HSE06 hybrid DFT gives a neutral Ni interstitial in MgNi6Ga8 [R-3] (30-atom cell) a density of states within about 0.4 eV of the Fermi energy of 0.254 states/eV per atom.
r2SCAN meta-GGA predicts that Cu substituting for Rh (site 1 of 4) in Mg2Rh9Zn [P4/mmm] (1 in 36) has a density of states within about 0.4 eV of the Fermi energy of 1.031 states/eV per atom.
rev-vdW-DF2 predicts that TiMo2NbTe7Se [Pm, monoclinic] has a density of states within about 0.4 eV of the Fermi energy of 0.698 states/eV per atom and a TiMo2NbSe8–TiMo2NbTe8 mixing energy (Pmm2 endmembers as reference) of 11.33 meV atom⁻¹.
HSE06 hybrid DFT predicts that the neutral Al vacancy in LaYGa2Al2 intermetallic [P-3m1, trigonal] (24-atom supercell) has a density of states within about 0.4 eV of the Fermi energy of 0.478 states/eV per atom.